Calculated properties

BaTiP2 (P4/nmm) / PBEsol / calculated bandgap 0.00 eV
MgGeSn2O6 (R3), Bi substituting for Sn (site 1 of 2), 1 in 8 / mBEEF (remark: doubtful: it includes the strain energy of another functional's geometry) / substitution energy E_sub 1.77 eV
GaAl3BAs5 (11-20) (R3m), film thickness 7.8 Å / r2SCAN+D4 / surface energy γ 0.79 J m-2
NiCuAl3 (P3m1), substitutional Fe impurity at the Ni site (FeNi), 25% Fe doping / r2SCAN / unit-cell edge length a 4.061 Å / lattice parameter c 4.896 Å / average bond length at the dopant site (11 nearest neighbors) 2.522 Å / per-atom volume change ΔV/V0 0.110 %